DFT results

Cr$_2$FeS$_4$(010) slab (C2/m, No. 12), 6.2 Å thick film
functional: r²SCAN
magnetic moment: 1.15 μB per atom

Br$_4$Cs$_2$I$_2$Tc(100) slab (I4/mmm, No. 139), 7.8 Å thick film
functional: r²SCAN
work function: 5.55 eV

AuAg5In2 (Pbam), Cd substituting for Ag (site 3 of 3), 1 in 20
functional: PET-OMat-S (machine-learned potential)
substitution energy: 0.08 eV

ZrSe2 (P63mc), sheet, 3 layers
functional: TASK
electron effective mass: 0.43 electron masses

Ti4TaFe5 (P4/mmm), (110) surface, 8.3 Å film
functional: PBEsol
mean distance to the nearest neighbour: 2.455 Å
distance between the film's outermost nuclei: 6.461 Å
shortest distance between two atoms: 2.348 Å

EuHfS$_3$(001) slab (Pnma, No. 62), 12.9 Å thick film
functional: PBEsol
electron affinity: 4.16 eV

SeSr$_6$Te$_5$(010) slab (C2/m, No. 12), 13.9 Å thick film
functional: HSE06
ionization energy: 4.71 eV

Br$_6$CdCsY(11-20) slab (P312, No. 149), 3.6 Å thick film
functional: PBEsol
ionization energy: 6.38 eV

ordered SnSe$_{0.25}$Te$_{0.75}$(110) slab (P2/c, No. 13), 11.1 Å thick film
functional: HISS
ionization energy: 4.39 eV

Sc$_5$Si$_6$ (P2/m, No. 10), Hf replacing Sc ($\mathrm{Hf_{Sc}}$) (site 2 of 3), substituted fraction x = 1/20
functional: HSE06
remark: doubtful: it includes the strain energy of another functional's geometry
substitution energy: 0.09 eV

Al$_3$La$_3$Si$_2$Zn (P-62m, No. 189)
functional: PBEsol
lowest optical phonon at the zone centre (negative if imaginary): 79.53 cm⁻¹

Al7PAs6 (Cm), Ge substituting for As (site 6 of 6), 1 in 18
functional: LDA
remark: doubtful: it includes the strain energy of another functional's geometry
substitution energy: 1.90 eV